Computed values

* Al₂O₃ (amorphous) between the (110) faces of two tungsten electrodes, Al atom (bonded to 3 O at 1.76 to 2.05 Å and 2 W at 2.62 to 3.13 Å; 2.3 Å into the amorphous Al2O3 from the electrode's outer plane) in a stack: r²SCAN ΔSCF (remark: atoms' shifts narrowly missed their lab check; one small model of the interface; the stack has a lower, rebuilt form; the oxide's binding energies are probably too high) core-level Al 2p binding energy (from the Fermi level, calibrated to one measured line) 73.89 eV
* TaN(001)/a-Al₂O₃/TaN(001) (+4.8 O/nm²), Al atom (bonded to 4 O at 1.75 to 1.79 Å; 5.0 Å into the amorphous Al2O3 from the electrode's outer plane) in a stack: LAK ΔSCF on r²SCAN geometries (remark: atoms' shifts narrowly missed their lab check; one small model of the interface; the stack has a lower, rebuilt form; the oxide's binding energies are probably too high) core-level Al 2p binding energy (from the Fermi level, calibrated to one measured line) 75.59 eV